Computed values

Crystal	Case	Method	Remark	Result
In-Ga-Zn oxide (amorphous, 2:1:3 metal atomic ratio)	O atom (bonded to 1 In and 3 Zn; 3.69 Å from the defect) at interstitial H (charge -1; as a hydroxyl; nearest metals Zn at 2.5 Å, Zn at 2.6 Å, In at 2.8 Å, Ga at 3.0 Å and In at 3.2 Å)	r²SCAN	such values missed their lab check; a learned potential made the glass; it may ionize in a larger cell; metals trap two of the electrons, and in HSE06 such forms are almost never as stable as charge +1; includes a lasting rearrangement of the glass	¹⁷O quadrupolar coupling constant C_Q -2.02 MHz; asymmetry parameter of the nuclear quadrupole interaction 0.46
amorphous In-Ga-Zn oxide (In:Ga:Zn = 1:3:6)	O atom (bonded to 1 Ga and 2 Zn; to 1 In, 1 Ga and 1 Zn without the defect; 3.77 Å from the defect) at an O vacancy (charge +2; the missing O was bonded to 2 Ga and 2 Zn; nearest metals Zn at 2.1 Å, Ga at 2.5 Å, Zn at 2.5 Å, Ga at 3.3 Å and Ga at 3.3 Å)	LAK on r2SCAN geometries	such values missed their lab check; a learned potential made the glass; includes a lasting rearrangement of the glass	¹⁷O quadrupolar coupling constant C_Q 4.18 MHz
In-Ga-Zn oxide (amorphous, 1:2:1 metal atomic ratio)	O atom (bonded to 2 In, 1 Ga and 1 Zn; 3.44 Å from the defect) at interstitial H (charge +1; as a hydroxyl; nearest metals Zn at 2.3 Å, In at 2.4 Å, Ga at 2.6 Å, In at 2.6 Å and Ga at 2.8 Å)	r²SCAN	such values missed their lab check; a learned potential made the glass	¹⁷O quadrupolar coupling constant C_Q 1.27 MHz; asymmetry parameter of the nuclear quadrupole interaction 0.54
In-Ga-Zn oxide (amorphous, 1:4:1 metal atomic ratio)	O atom (bonded to 2 Ga and 1 Zn at 1.87 to 1.93 Å), undefected host, quenched structure no. 3	r²SCAN	such values missed their lab check; a learned potential made the glass; the sign means little, as η is near 1	¹⁷O quadrupolar coupling constant C_Q 4.50 MHz; asymmetry parameter of the nuclear quadrupole interaction 0.91
amorphous In2O3	O atom (bonded to 3 In at 2.05 to 2.17 Å), defect-free, quenched sample 5	HSE06 on r2SCAN geometries	such values missed their lab check; a learned potential made the glass	¹⁷O quadrupolar coupling constant C_Q 5.64 MHz
indium gallium oxide (amorphous, 1 In per 1 Ga)	O atom (bonded to 2 In and 1 Ga; 2.89 Å from the defect) at an O vacancy (charge +2; the missing O was bonded to 1 In and 2 Ga; nearest metals Ga at 1.8 Å, In at 1.9 Å, Ga at 2.9 Å, Ga at 3.2 Å and In at 3.7 Å)	r²SCAN	such values missed their lab check; a learned potential made the glass	¹⁷O quadrupolar coupling constant C_Q 5.42 MHz; asymmetry parameter of the nuclear quadrupole interaction 0.31
indium gallium oxide (amorphous, 1 In per 2 Ga)	O atom (bonded to 3 Ga at 1.87 to 1.91 Å), undefected host, quenched structure no. 5	r²SCAN	such values missed their lab check; a learned potential made the glass	¹⁷O quadrupolar coupling constant C_Q 5.81 MHz; asymmetry parameter of the nuclear quadrupole interaction 0.04
In-Ga-Zn oxide (amorphous, 2:3:1 metal atomic ratio)	O atom (bonded to 3 In and 1 Zn; 3.19 Å from the defect) at an O vacancy (charge 0; the missing O was bonded to 2 In and 2 Ga; nearest metals Ga at 1.7 Å, In at 1.9 Å, Ga at 2.6 Å, In at 2.7 Å and Ga at 3.6 Å)	LAK on r2SCAN geometries	such values missed their lab check; a learned potential made the glass	¹⁷O quadrupolar coupling constant C_Q -2.33 MHz
indium zinc oxide (amorphous, 1 In per 5 Zn)	O atom (bonded to 4 Zn; 3.90 Å from the defect) at interstitial H (charge -1; as H on metal; nearest metals Zn at 1.6 Å, Zn at 1.9 Å, Zn at 2.1 Å, Zn at 3.0 Å and Zn at 3.1 Å)	LAK on r2SCAN geometries	such values missed their lab check; a learned potential made the glass; usually not the lowest form at this charge	¹⁷O quadrupolar coupling constant C_Q 1.42 MHz
gallium zinc oxide (amorphous, 2 Ga per 1 Zn)	O atom (bonded to 2 Ga and 1 Zn; 2.73 Å from the defect) at interstitial H (charge +1; as a hydroxyl; nearest metals Ga at 2.3 Å, Zn at 2.5 Å, Zn at 2.5 Å, Ga at 2.9 Å and Ga at 3.1 Å)	r²SCAN	such values missed their lab check; a learned potential made the glass	¹⁷O quadrupolar coupling constant C_Q 5.08 MHz; asymmetry parameter of the nuclear quadrupole interaction 0.83
amorphous In-Ga-Zn oxide (In:Ga:Zn = 3:1:1)	O atom (bonded to 4 In; 3.69 Å from the defect) at an O vacancy (charge +2; the missing O was bonded to 4 In; nearest metals In at 2.2 Å, In at 2.6 Å, In at 2.7 Å, In at 3.1 Å and In at 3.6 Å)	r²SCAN	such values missed their lab check; a learned potential made the glass	¹⁷O quadrupolar coupling constant C_Q -1.72 MHz; asymmetry parameter of the nuclear quadrupole interaction 0.87
gallium zinc oxide (amorphous, 1 Ga per 2 Zn)	O atom (bonded to 1 Ga and 3 Zn; 3.37 Å from the defect) at an O vacancy holding two H (charge +2; as one H on metal and a hydroxyl; the missing O was bonded to 2 Ga and 1 Zn; nearest metals Ga at 1.9 Å, Ga at 1.9 Å, Ga at 2.9 Å, Zn at 3.0 Å and Zn at 3.3 Å)	LAK on r2SCAN geometries	such values missed their lab check; a learned potential made the glass	¹⁷O quadrupolar coupling constant C_Q -2.13 MHz
amorphous InGaZnO4	O atom (bonded to 2 In and 2 Zn; 2.59 Å from the defect) at an O vacancy holding one H (charge -1; as H on metal; the missing O was bonded to 1 In, 1 Ga and 1 Zn; nearest metals Ga at 1.7 Å, Zn at 1.7 Å, In at 2.4 Å, Ga at 2.6 Å and In at 2.9 Å)	r²SCAN	such values missed their lab check; a learned potential made the glass; it may ionize in a larger cell; metals trap two of the electrons, and in HSE06 such forms are almost never as stable as charge +1	¹⁷O quadrupolar coupling constant C_Q 1.32 MHz; asymmetry parameter of the nuclear quadrupole interaction 0.85
amorphous Ga2O3	O atom (bonded to 3 Ga; 3.13 Å from the defect) at interstitial H (charge +1; as a hydroxyl; nearest metals Ga at 2.4 Å, Ga at 2.4 Å, Ga at 2.8 Å, Ga at 3.0 Å and Ga at 3.3 Å)	LAK on r2SCAN geometries	such values missed their lab check; a learned potential made the glass	¹⁷O quadrupolar coupling constant C_Q 5.34 MHz
indium zinc oxide (amorphous, 2 In per 1 Zn)	O atom (bonded to 3 In and 1 Zn; 3.60 Å from the defect) at interstitial H (charge -1; as H on metal; nearest metals Zn at 1.7 Å, In at 1.9 Å, Zn at 2.8 Å, Zn at 3.0 Å and Zn at 3.4 Å)	LAK on r2SCAN geometries	such values missed their lab check; a learned potential made the glass; usually not the lowest form at this charge; includes a lasting rearrangement of the glass	¹⁷O quadrupolar coupling constant C_Q 2.82 MHz
In-Ga-Zn oxide (amorphous, 3:2:1 metal atomic ratio)	O atom (bonded to 2 In and 2 Ga; 3.25 Å from the defect) at interstitial H (charge +1; as a hydroxyl; nearest metals Ga at 2.3 Å, Zn at 2.5 Å, Ga at 2.7 Å, In at 2.7 Å and Ga at 3.0 Å)	r²SCAN	such values missed their lab check; a learned potential made the glass	¹⁷O quadrupolar coupling constant C_Q 2.77 MHz; asymmetry parameter of the nuclear quadrupole interaction 0.33
amorphous In-Ga-Zn oxide (In:Ga:Zn = 1:3:2)	O atom (bonded to 2 Ga and 1 Zn; 2.77 Å from the defect) at an O vacancy holding one H (charge -1; as H on metal; the missing O was bonded to 2 Ga and 1 Zn; nearest metals Ga at 1.5 Å, Ga at 1.6 Å, Zn at 2.0 Å, Ga at 3.5 Å and Zn at 3.5 Å)	HSE06 on r2SCAN geometries	such values missed their lab check; a learned potential made the glass; metals trap two of the electrons, and in HSE06 such forms are almost never as stable as charge +1	¹⁷O quadrupolar coupling constant C_Q 4.54 MHz
gallium zinc oxide (amorphous, 1 Ga per 5 Zn)	O atom (bonded to 3 Zn at 1.89 to 1.91 Å), undefected host, quenched structure no. 3	r²SCAN	such values missed their lab check; a learned potential made the glass	¹⁷O quadrupolar coupling constant C_Q 4.74 MHz; asymmetry parameter of the nuclear quadrupole interaction 0.32
amorphous Ga-Zn oxide (Ga:Zn = 5:1)	O atom (neighbours Ga at 1.86 Å (which has 4 O), Ga at 1.90 Å (4 O), Ga at 1.94 Å (3 O); 2.88 Å from the defect) at an O vacancy with one H 2.2 Å away (charge -1; as H on metal; the missing O was bonded to 2 Ga and 1 Zn; the metals nearest to the vacant site are Ga at 1.6 Å, Ga at 1.7 Å, Zn at 2.4 Å, Ga at 3.0 Å and Ga at 3.1 Å)	LAK on r2SCAN geometries	such values missed their lab check; a learned potential made the glass; metals trap two of the electrons	¹⁷O quadrupolar coupling constant C_Q 5.03 MHz; asymmetry parameter of the nuclear quadrupole interaction 0.46
indium gallium oxide (amorphous, 3 In per 1 Ga)	O atom (bonded to 2 In and 1 Ga; to 2 In and 2 Ga without the defect; 2.32 Å from the defect) at an O vacancy (charge +2; the missing O was bonded to 2 In and 2 Ga; nearest metals Ga at 2.2 Å, Ga at 2.3 Å, In at 2.3 Å, In at 2.4 Å and Ga at 3.6 Å)	HSE06 on r2SCAN geometries	such values missed their lab check; a learned potential made the glass	¹⁷O quadrupolar coupling constant C_Q 4.26 MHz
amorphous In-Ga oxide (In:Ga = 2:1)	O atom (bonded to 3 In and 1 Ga at 2.00 to 2.29 Å), defect-free, quenched sample 6	r²SCAN	such values missed their lab check; a learned potential made the glass	¹⁷O quadrupolar coupling constant C_Q 0.97 MHz; asymmetry parameter of the nuclear quadrupole interaction 0.44
indium zinc oxide (amorphous, 1 In per 3 Zn)	O atom (bonded to 2 In and 2 Zn; 2.71 Å from the defect) at an O vacancy holding one H (charge +1; as H on metal; the missing O was bonded to 1 In and 3 Zn; nearest metals In at 1.8 Å, Zn at 2.1 Å, Zn at 2.2 Å, Zn at 2.2 Å and In at 3.3 Å)	r²SCAN	such values missed their lab check; a learned potential made the glass	¹⁷O quadrupolar coupling constant C_Q -2.30 MHz; asymmetry parameter of the nuclear quadrupole interaction 0.71
amorphous In-Ga oxide (In:Ga = 1:5)	O atom (bonded to 1 In and 2 Ga; to 2 Ga without the defect; 3.09 Å from the defect) at interstitial H (charge -1; as a hydroxyl; nearest metals Ga at 2.4 Å, In at 2.6 Å, Ga at 2.6 Å, Ga at 2.9 Å and In at 3.2 Å)	r²SCAN	such values missed their lab check; a learned potential made the glass; metals trap two of the electrons, and in HSE06 such forms are almost never as stable as charge +1; includes a lasting rearrangement of the glass	¹⁷O quadrupolar coupling constant C_Q 5.31 MHz; asymmetry parameter of the nuclear quadrupole interaction 0.69
In-Ga-Zn oxide (amorphous, 5:1:6 metal atomic ratio)	O atom (bonded to 1 In and 3 Zn; 3.77 Å from the defect) at an O vacancy with one H 2.6 Å away (charge -1; as H on metal; the missing O was bonded to 2 In and 2 Zn; the metals nearest to the vacant site are In at 1.6 Å, In at 1.9 Å, Zn at 2.6 Å, Zn at 2.7 Å and Zn at 2.9 Å)	HSE06 on r2SCAN geometries	such values missed their lab check; a learned potential made the glass; it may ionize in a larger cell; metals trap two of the electrons, and in HSE06 such forms are almost never as stable as charge +1	¹⁷O quadrupolar coupling constant C_Q -3.59 MHz
gallium zinc oxide (amorphous, 1 Ga per 1 Zn)	O atom (bonded to 2 Ga and 1 Zn at 1.87 to 1.95 Å), undefected host, quenched structure no. 7	HSE06 on r2SCAN geometries	such values missed their lab check; a learned potential made the glass	¹⁷O quadrupolar coupling constant C_Q 5.62 MHz
In-Ga-Zn oxide (amorphous, 10:1:1 metal atomic ratio)	O atom (bonded to 3 In and 1 Zn; 3.60 Å from the defect) at an O vacancy (charge 0; the missing O was bonded to 2 Ga and 1 Zn; nearest metals Ga at 1.5 Å, Ga at 1.7 Å, Zn at 2.1 Å, Ga at 3.2 Å and In at 3.5 Å)	HSE06 on r2SCAN geometries	such values missed their lab check; a learned potential made the glass; it may ionize in a larger cell	¹⁷O quadrupolar coupling constant C_Q -1.49 MHz
In-Ga-Zn oxide (amorphous, 2:1:2 metal atomic ratio)	O atom (bonded to 1 In, 1 Ga and 1 Zn; 3.66 Å from the defect) at interstitial H (charge +1; as a hydroxyl; nearest metals Zn at 2.4 Å, Zn at 2.4 Å, In at 2.5 Å, In at 2.6 Å and Ga at 2.7 Å)	r²SCAN	such values missed their lab check; a learned potential made the glass	¹⁷O quadrupolar coupling constant C_Q 4.72 MHz; asymmetry parameter of the nuclear quadrupole interaction 0.41
indium zinc oxide (amorphous, 5 In per 1 Zn)	O atom (bonded to 3 In and 1 Zn; 3.23 Å from the defect) at interstitial H (charge -1; as a hydroxyl; nearest metals Zn at 2.3 Å, Zn at 2.6 Å, In at 2.7 Å, In at 2.7 Å and In at 3.0 Å)	r²SCAN	such values missed their lab check; a learned potential made the glass; it may ionize in a larger cell; metals trap two of the electrons, and in HSE06 such forms are almost never as stable as charge +1; includes a lasting rearrangement of the glass	¹⁷O quadrupolar coupling constant C_Q 1.93 MHz; asymmetry parameter of the nuclear quadrupole interaction 0.77
amorphous In-Zn oxide (In:Zn = 1:1)	O atom (bonded to 1 In and 3 Zn; 3.23 Å from the defect) at an O vacancy with one H 4.6 Å away (charge -1; as H on metal; the missing O was bonded to 3 In and 1 Zn; the metals nearest to the vacant site are In at 1.7 Å, In at 2.3 Å, In at 2.5 Å, In at 2.5 Å and Zn at 3.5 Å)	r²SCAN	such values missed their lab check; a learned potential made the glass; it may ionize in a larger cell; metals trap two of the electrons, and in HSE06 such forms are almost never as stable as charge +1	¹⁷O quadrupolar coupling constant C_Q 3.16 MHz; asymmetry parameter of the nuclear quadrupole interaction 0.50
In-Ga-Zn oxide (amorphous, 1:1:2 metal atomic ratio)	O atom (bonded to 1 In, 1 Ga and 1 Zn at 1.83 to 2.18 Å), undefected host, quenched structure no. 8	r²SCAN	such values missed their lab check; a learned potential made the glass	¹⁷O quadrupolar coupling constant C_Q 3.28 MHz; asymmetry parameter of the nuclear quadrupole interaction 0.68
indium zinc oxide (amorphous, 1 In per 2 Zn)	O atom (bonded to 1 In and 3 Zn; 2.71 Å from the defect) at interstitial H (charge +1; as a hydroxyl; nearest metals Zn at 2.5 Å, In at 2.6 Å, Zn at 2.6 Å, Zn at 2.6 Å and In at 3.0 Å)	LAK on r2SCAN geometries	such values missed their lab check; a learned potential made the glass; includes a lasting rearrangement of the glass	¹⁷O quadrupolar coupling constant C_Q 2.98 MHz